Computed values

Compound, Case, Functional, Remark, Desorption energy of the etch product [eV]
NiCl₂(10-14), "reaction NiBr2* → Ni vacancy + NiBr2(g) at a top Ni atom (originally bonded to 5 Cl), 1.44 nm^2 surface supercell", r²SCAN+rVV10, not checked against measurements, 3.38
α-PdCl₂(110) surface, "reaction Pd(PMe3)* + 2 Cl* → Pd vacancy + PdCl2(PMe3)(g) at a top Pd atom (originally bonded to 4 Cl), 1.55 nm^2 surface supercell", HSE06-D3(BJ)//r²SCAN+rVV10, not checked against measurements, 3.78
(100) surface of β-ZrF₄ with one ZrF₄ unit added, "reaction Zr(acac)2* + 2 F* → ZrF2(acac)2(g) at the added Zr atom (originally bonded to 6 F), 1.54 nm^2 surface supercell", HSE06-D3(BJ)//r²SCAN+rVV10, not checked against measurements, 2.72
LaF₃(0001), "reaction La(CO)* + 3 F* → La vacancy + LaF3(CO)(g) at a top La atom (originally bonded to 9 F), 1.33 nm^2 surface supercell", ωB97M-V//r²SCAN+rVV10, not checked against measurements, 6.54
(100)-oriented δ-ZnCl₂ surface, "reaction Zn(Me2amd)* + Cl* → Zn vacancy + ZnCl(Me2amd)(g) (Me2amd = N,N'-dimethylacetamidinate) at a top Zn atom (originally bonded to 4 Cl), 1.82 nm^2 surface supercell", r²SCAN+rVV10, not checked against measurements, 2.78
β-ZrF4(-111), "reaction Zr(hfac)2* + 2 F* → Zr vacancy + ZrF2(hfac)2(g) at a top Zr atom (originally bonded to 6 F), 1.80 nm² cell", ωB97M-V//r²SCAN+rVV10, not checked against measurements, 2.31
5-fold site of α-AlF₃(01-12), "reaction Al(NMe2)2* + F* → Al vacancy + AlF(NMe2)2(g) at a top Al atom (originally bonded to 5 F), 1.92 nm^2 surface supercell", HSE06-D3(BJ)//r²SCAN+rVV10, not checked against measurements; a state may be metastable, 4.30
non-crystalline Al₂O₃ with 7.2 F atoms per square nanometre, "reaction AlH3* → Al vacancy + AlH3(g) at a top Al atom (originally bonded to 2 O and 2 F), 1.11 nm^2 surface supercell", r²SCAN+rVV10, "not checked against measurements; a state may be metastable; one patch of a glass that a learned potential made; the surface is metastable, as it has a lower form", 2.02
pristine monoclinic HfO₂(-111), "reaction Hf(OCH3)4* + 4 H* (on O) → Hf vacancy holding 4 H + Hf(OCH3)4(g) at a top Hf atom (originally bonded to 6 O), 1.31 nm^2 surface supercell", RPBE//r²SCAN+rVV10, not checked against measurements; a state may be metastable, 0.33
chlorinated (-111) facet of m-HfO₂ carrying 9.2 Cl per square nanometre, "reaction HfH2* + 2 Cl* → Hf vacancy + HfH2Cl2(g) at a top Hf atom (originally bonded to 4 O and 3 Cl), 1.31 nm^2 surface supercell", RPBE//r²SCAN+rVV10, not checked against measurements; includes the strain of a crowded layer; may include a rearrangement of the surface, 1.92
CoCl₂(10-14), "reaction Co(en)* + 2 Cl* → Co vacancy + CoCl2(en)(g) (en = ethylenediamine) at a top Co atom (originally bonded to 5 Cl), 1.49 nm^2 surface supercell", r²SCAN+rVV10, not checked against measurements, 2.61
bare bixbyite In2O3(111), "reaction InCl3(NH3)* + 3 H* (on O) → In vacancy holding 3 H + InCl3(NH3)(g) at a top In atom (originally bonded to 5 O), 1.78 nm² cell", ωB97M-V//r²SCAN+rVV10, not checked against measurements; a state may be metastable; the last uptake includes an O atom's return to its site, 2.96
fluorinated β-Ga₂O₃(010) with 11.6×10¹⁴ F/cm², "reaction GaI* + 2 F* → Ga vacancy + GaF2I(g) at a top Ga atom (originally bonded to 3 F and 2 O), 1.37 nm^2 surface supercell", rev-vdW-DF2//r²SCAN+rVV10, "not checked against measurements; the surface is metastable, as it has a lower form", 4.10
InF3(01-12), "reaction InBr* + 2 F* → In vacancy + InF2Br(g) at a top In atom (originally bonded to 6 F), 1.17 nm² cell", r²SCAN+rVV10, not checked against measurements, 4.69
glassy GaF₃, "reaction GaCl3* → Ga vacancy + GaCl3(g) at a top Ga atom (originally bonded to 5 F), 1.39 nm^2 surface supercell", HSE06-D3(BJ)//r²SCAN+rVV10, not checked against measurements; one site of one small amorphous model, 2.09
pristine wurtzite ZnO(10-10), "reaction Zn(CH3COO)2* + 2 H* (on O) → Zn vacancy holding 2 H + Zn(CH3COO)2(g) at a top Zn atom (originally bonded to 3 O), 1.34 nm^2 surface supercell", HSE06-D3(BJ)//r²SCAN+rVV10, not checked against measurements; a state may be metastable, 3.70
LiF(100), "reaction Li(HCOO)* → Li vacancy + Li(HCOO)(g) at a top Li atom (originally bonded to 5 F), 1.18 nm^2 surface supercell", ωB97M-V//r²SCAN+rVV10, not checked against measurements, 3.07
MgF2(110), "reaction Mg(NH3)* + 2 F* → Mg vacancy + MgF2(NH3)(g) at a top Mg atom (originally bonded to 5 F), 1.58 nm² cell", rev-vdW-DF2//r²SCAN+rVV10, not checked against measurements, 5.54
CuCl2(001), "reaction Cu(dmae)2* → Cu vacancy + Cu(dmae)2(g) (dmae = 2-dimethylaminoethoxide) at a top Cu atom (originally bonded to 4 Cl), 1.67 nm² cell", rev-vdW-DF2//r²SCAN+rVV10, not checked against measurements; a ligand is more a radical than an anion; a lower magnetic state may exist; a state may be metastable; its electronic state is in doubt, 2.32
glassy AlOF, "reaction Al(py)* + 3 F* → Al vacancy + AlF3(py)(g) (py = pyridine) at a top Al atom (originally bonded to 4 F and 2 O), 1.39 nm² supercell with the surface rebuilt", RPBE//r²SCAN+rVV10, not checked against measurements; a state may be metastable; one site of one small amorphous model, 1.80
glassy HfF₄, "reaction Hf(py)* + 4 F* → Hf vacancy + HfF4(py)(g) (py = pyridine) at a top Hf atom (originally bonded to 6 F), 1.39 nm^2 surface supercell", rev-vdW-DF2//r²SCAN+rVV10, not checked against measurements; one site of one small amorphous model, 2.78
NiF2(110), "reaction Ni(acac)* + F* → Ni vacancy + NiF(acac)(g) at a top Ni atom (originally bonded to 5 F), 1.20 nm² cell", rev-vdW-DF2//r²SCAN+rVV10, not checked against measurements, 4.02
MgCl₂(10-14), "reaction MgI* + Cl* → Mg vacancy + MgClI(g) at a top Mg atom (originally bonded to 5 Cl), 1.56 nm^2 surface supercell", ωB97M-V//r²SCAN+rVV10, not checked against measurements, 3.24
ZnF₂(110), "reaction Zn(py)2* + 2 F* → Zn vacancy + ZnF2(py)2(g) (py = pyridine) at a top Zn atom (originally bonded to 5 F), 1.65 nm^2 surface supercell", ωB97M-V//r²SCAN+rVV10, not checked against measurements; a state may be metastable, 4.13